First-principles data

Within r²SCAN on rescaled PBEsol geometries, brittle cleavage along a (0001) sheet of Ag solutes occupying Co lattice sites in hexagonal Co (P6₃/mmc) (silver sheet concentration 4.78/nm², equivalent to 1 in every 4 primitive planar cells, neutral supercell, split at an interlayer distance of 1.98 Å) (remark: the same calculation in PBEsol missed its lab check) is found to have a change in relaxed ideal work of fracture per Ag atom (energy at the new surface minus that in the bulk, negative if embrittling) of -1.33 eV and a relative change in relaxed work of separation with respect to the pure crystal of -23.0 %.

Within PBEsol on r²SCAN+rVV10 geometries, perovskite-structured CaHfO₃ (biaxially strained (001) film, ε = -1%, space group P21/m, pseudo-cubic frame with a ≤ b) (remark: this method missed its lab check) is found to have a high-frequency dielectric constant along a of 4.46, a high-frequency dielectric constant along b of 4.39 and an ε∞ along c of 4.48.